Task: estimate the r²SCAN result for ScZr2Sb (110) in I-4.
Answer: surface energy 1.19 J m⁻²

Task: estimate the r2SCAN+rVV10 result for NbSb7F40 (001) in P-1.
Answer: surface energy 0.14 J m⁻²